| Formula | Theory | Remark | Result |
|---|---|---|---|
| a single Pd adatom at a close-packed step of Pt(100) | transition-state theory on PBEsol with r²SCAN+rVV10's prefactor | the same calculation in r2SCAN+rVV10 missed its lab check on barriers | rate per path of hopping along the step's foot (25 °C) 490 s⁻¹; rate per path of hopping along the step's foot (100 °C) 48000 s⁻¹; rate per path of hopping along the step's foot (250 °C) 9e+06 s⁻¹; rate per path of hopping along the step's foot (400 °C) 1.6e+08 s⁻¹ |
| a single Ta adatom at a B step (with a triangular microfacet) of Hf(0001) | transition-state theory on RPBE with PBEsol's prefactor | the same calculation in r2SCAN+rVV10 missed its lab check on barriers; the adatom is metastable, as it's lower once it enters or rearranges the surface; only a scale, as the barrier is under 3 kT | rate per path of hopping along the step's foot (250 °C) 1e+11 s⁻¹; rate per path of hopping along the step's foot (400 °C) 2e+11 s⁻¹ |